DFT results

TM predicts that V$_{2}$ZrC (Cmcm, no. 63) has a mean density of states in a window of roughly ±0.4 eV centred on E$_{F}$ of 0.806 states/eV per atom.

DFT (PBEsol) predicts that Hg$_{3}$Cd$_{3}$S$_{4}$Se$_{2}$ (P1, no. 1) (superlattice with 1/1 periodicity) has a VRH shear modulus G of 15.65 GPa, an aggregate Young's modulus Y (VRH) of 43.06 GPa, a highest Gamma-point phonon wavenumber of the calculated cell of 283.0 cm⁻¹, an isotropic Poisson ratio (VRH) of 0.375, a v$_{L}$ (polycrystal) of 3.486 km s⁻¹ and a polycrystalline transverse sound velocity of 1.557 km s⁻¹.

SevenNet-0 (machine-learned potential) predicts that AlGaNi$_{2}$Fe$_{2}$Ti$_{2}$ (P$\bar{4}$m2, no. 115) has an incompressibility of 183 GPa.

hybrid DFT (HSE06) gives Zn$_{2}$Mg$_{2}$S$_{2}$SeTe (Pm, no. 6) (superlattice with 2/2 periodicity) a formation energy of -1.1 eV atom⁻¹.

MACE-MPA-0 (machine-learned potential) predicts that ZrTiTa2Co2 (Cmme) (2 + 2 superlattice) has a VRH shear modulus G of 47.51 GPa, an aggregate Young's modulus Y (VRH) of 130.7 GPa, an isotropic Poisson ratio (VRH) of 0.376, a v$_{L}$ (polycrystal) of 4.710 km s⁻¹, a polycrystalline transverse sound velocity of 2.103 km s⁻¹ and a Debye temperature from elastic constants of 280.6 K.

HSE03 predicts that CoRuIrMgC (Pmmm, no. 47) (superlattice with 3/3 periodicity) has a theoretical E$_{g}$ of 0.0 eV.

DFT (PBEsol) predicts that Hf$_{3}$N (R$\bar{3}$c, no. 167) has a mean density of states in a window of roughly ±0.4 eV centred on E$_{F}$ of 0.661 states/eV per atom.

LDA+SOC gives tetragonal CsRbMg2Sb2 (P4mm) a theoretical E$_{g}$ of 0.7 eV.